* CdLa₂ (space group Cmcm): HSEsol volume 32.1 Å³/atom
* TaHfV₂N₄ (space group Pmm2): optPBE-vdW density of states within about 0.2 eV of the Fermi level 0.563 states/eV per atom
* Cd₄Se₃O (space group Cm): r2SCAN bulk modulus 48 GPa
* ZrRh₂Ga (space group Immm): r2SCAN density of states within about 0.4 eV of the Fermi level 0.297 states/eV per atom, highest zone-centre vibration of the computed cell 225.5 cm⁻¹